Calculated properties

Calculations on CoPdGe [P3m1] with PW91 (remark: doubtful: it includes the strain energy of another functional's geometry) yield a ΔH_f of 0.01 eV atom⁻¹.